Calculated properties

Na2 Pt1 S2 (No. 36); r2SCAN+rVV10; mean linear thermal expansion coefficient at 300 K within the full quasi-harmonic approximation (r2SCAN) 23.2 ppm/°C; fraction of the positive contribution to thermal expansion canceled by modes with negative Grüneisen parameters at 300 K (r2SCAN) 0.00 %; lowest linear thermal expansion coefficient in any direction at 300 K (r2SCAN) 5.8 ppm/°C; largest principal value of the r²SCAN thermal expansion tensor at 300 K 29.4 ppm/°C